First-principles data

compound; space group; method; E_form [eV/atom]
AlHfPd5; P4/mmm, tetragonal; SevenNet-0 (machine-learned potential); -0.76